GGA-PBEsol predicts that a neutral Mo vacancy (site 1 of 4) in cubic Mo15Co in Pm-3m, no. 221 (in the molybdenum-rich limit, using a cell of 32 atoms) has a defect formation energy of 2.90 eV. PET-OMat-S (machine-learned potential) gives a neutral In vacancy (site 1 of 3) in monoclinic ordered In0.75Ga0.25P0.5Sb0.5 in Pm, no. 6 (32-atom simulation cell, with respect to the elemental phases) a defect formation energy of 1.17 eV. r²SCAN predicts that a neutral Ar interstitial in Ta4Ni5Sn5 in I-4 (28-atom cell, from the pure elements) has a defect formation energy of 4.21 eV. MACE-MPA-0 (machine-learned potential) predicts that a neutral Ca vacancy (next to 9 Ca and 3 La) in Ca3La2 in R-3m (35-atom cell, Ca-rich) has a defect formation energy of 1.02 eV. GGA-PBEsol predicts that the neutral Li interstitial in orthorhombic ordered Sc0.5In0.5N in Pmmm, no. 47 (24-atom simulation cell, with respect to the elemental phases) has a defect formation energy of 2.19 eV. r²SCAN predicts that the neutral C interstitial in cubic Cu6BiO8 in Fm-3m, no. 225 (30-atom simulation cell, with respect to the elemental phases) has a defect formation energy of 0.99 eV. GGA-PBEsol predicts that a neutral Co vacancy (site 3 of 4) in monoclinic TaNb2MoCo8 in Cm, no. 8 (36-atom simulation cell, with respect to the elemental phases) has a defect formation energy of 1.91 eV. MACE-MPA-0 (machine-learned potential) predicts that a neutral Ga-on-P antisite defect (site 3 of 7) in monoclinic Ga4Al4NP7 in Cm, no. 8 (32-atom simulation cell, with respect to the elemental phases) has a defect formation energy of 2.02 eV. DFT-LDA predicts that a neutral Ge vacancy in hexagonal copper germanide in P6_3/mmc, no. 194 (in the copper-rich limit, using a cell of 24 atoms) (remark: doubtful: it includes the strain energy of another functional's geometry) has a defect formation energy of 1.48 eV. rVV10 gives a neutral Se vacancy (site 2 of 3) in trigonal TaSn4S7Se3 in P3m1, no. 156 (45-atom simulation cell, with respect to the elemental phases) a defect formation energy of 0.90 eV. PET-OMAD-S (machine-learned potential) predicts that a neutral Ge-on-Al antisite in CaPt2AlGe in P4/nmm (30-atom cell, from the pure elements) has a defect formation energy of 0.53 eV. r²SCAN predicts that neutral interstitial Cd in monoclinic AgCd3PS6 in Cc, no. 9 (44-atom simulation cell, with respect to the elemental phases) has a defect formation energy of 1.00 eV.